Calculations on antifluorite Mg2Ge in Fm-3m (on the lattice of Mg2Si) with PET-OMat-S (machine-learned potential) (remark: without LO-TO splitting) yield an ω_max(Γ) of 256 cm-1.
Calculations on orthorhombic intermetallic Ni2Ag2Sn3 in #38 with PET-OMat-S (machine-learned potential) (remark: without LO-TO splitting) yield an ω_max(Γ) of 194 cm-1.
Calculations on orthorhombic lithium metastannate in #36 with rigid-ion Morse (force field) (remark: without LO-TO splitting) yield an ω_max(Γ) of 770 cm-1.
Calculations on cubic intermetallic TiMnFePt in #216 with rVV10 (remark: without LO-TO splitting) yield an ω_max(Γ) of 241 cm-1.
With rev-vdW-DF2, we obtain for trigonal zirconium titanium sulfide (Zr2TiS6) in #162 (remark: without LO-TO splitting) an ω_max(Γ) of 333 cm-1.
With MACE-MPA-0 (machine-learned potential), we obtain for tetragonal lithium silver chromium oxide (LiAgCrO4) in #82 (remark: without LO-TO splitting) an ω_max(Γ) of 827 cm-1.
With MACE-MPA-0 (machine-learned potential), we obtain for SrSnZr2O6 in R3 (remark: without LO-TO splitting) an ω_max(Γ) of 599 cm-1.
With Stillinger-Weber (force field), we obtain for monoclinic Cd2Zn4SSe5 in #8 (remark: without LO-TO splitting) an ω_max(Γ) of 417 cm-1.
With r2SCAN+D3(BJ), we obtain for monoclinic C2H2N6O4 in #14 (remark: without LO-TO splitting) an ω_max(Γ) of 3195 cm-1.
With PBEsol, we obtain for rhombohedral strontium nitride chloride in #166 (remark: without LO-TO splitting) an ω_max(Γ) of 388 cm-1.
With PET-OMat-S (machine-learned potential), we obtain for rhombohedral ScInB2O6 in #148 (remark: without LO-TO splitting) an ω_max(Γ) of 1193 cm-1.
With PET-MAD-S 1.6 (machine-learned potential), we obtain for monoclinic Ag2ZnSiS2Se2 in #5 (remark: without LO-TO splitting) an ω_max(Γ) of 478 cm-1.
With PBEsol, we obtain for tetragonal intermetallic VAg5Zn4 in #123 (remark: without LO-TO splitting) an ω_max(Γ) of 225 cm-1.
With SevenNet-0 (machine-learned potential), we obtain for orthorhombic In3Ga2P3Sb2 in #44 (remark: without LO-TO splitting) an ω_max(Γ) of 300 cm-1.
Calculations on Nb3S2 in I4/mmm with rVV10 (remark: without LO-TO splitting) yield an ω_max(Γ) of 312 cm-1.
Calculations on tetragonal intermetallic La2Ru3CoIn4 in #115 with PBEsol (remark: without LO-TO splitting) yield an ω_max(Γ) of 258 cm-1.
Calculations on TiZr3O8 in P-4m2 (on the lattice of HfZr3O8) with PBEsol (remark: without LO-TO splitting) yield an ω_max(Γ) of 648 cm-1.
With SevenNet-l3i5 (machine-learned potential), we obtain for tetragonal ytterbium palladium gold antimonide (Yb2PdAuSb2) in #115 (remark: without LO-TO splitting) an ω_max(Γ) of 122 cm-1.
Calculations on tetragonal Ti2MnRh2NiGa2 in #115 with PET-OMat-S (machine-learned potential) (remark: without LO-TO splitting) yield an ω_max(Γ) of 293 cm-1.
With PBEsol, we obtain for IrMo4Al5 in P4/mmm (remark: without LO-TO splitting) an ω_max(Γ) of 363 cm-1.
With PBEsol, we obtain for orthorhombic calcium palladium germanide (CaPd3Ge) in #74 (remark: without LO-TO splitting) an ω_max(Γ) of 293 cm-1.
With SevenNet-0 (machine-learned potential), we obtain for monoclinic intermetallic RhAg3Cu4 in #10 (remark: without LO-TO splitting) an ω_max(Γ) of 238 cm-1.
Calculations on tetragonal cesium sodium osmium oxide (CsNaOsO4) in #82 with MACE-MPA-0 (machine-learned potential) (remark: without LO-TO splitting) yield an ω_max(Γ) of 857 cm-1.
With rVV10, we obtain for CsCl-type uranium monoantimonide (remark: without LO-TO splitting) an ω_max(Γ) of 114 cm-1.